Calculated properties

Be2YN2Cl in P-6m2, -0.8% biaxial strain in the (0001) plane by DFT (PBE) (remark: doubtful) → direction-averaged hole mass mh (harmonic mean) 1.138 m_e